{"formula": "B2BaLaO6", "sg": "C2/c, no. 15", "xc": "r²SCAN", "resistivity–mean free path product along the worst axis [×10⁻¹⁶ Ω m²]": 176, "spin polarization P of the electric current [%]": -100}
{"formula": "AgHoS2", "sg": "P4_12_12, no. 92", "xc": "r²SCAN shifted to the HSE06 gap", "real part of the refractive index at 589 nm with the electric field perpendicular to c": 2.71, "refractive index along the c axis at 589 nm": 2.64}
{"formula": "MnNaNiTe3", "sg": "P2_1/m, no. 11", "xc": "r²SCAN", "net magnetization [T]": 0.19, "P(E_F) [%]": 40}
{"formula": "Ga3La2Pt4", "sg": "Cmce, no. 64", "xc": "r²SCAN", "ħω_p (intraband, unscreened) [eV]": 2.89, "minimum unscreened plasma energy over polarizations [eV]": 2.53, "ħω of the lowest plasmon [eV]": 13.74, "plasmonic quality factor −ε_1/ε_2 at 633 nm": 0.06, "absorptance averaged over the solar spectrum in the opaque limit [%]": 42, "VLT (10 nm film) [%]": 29}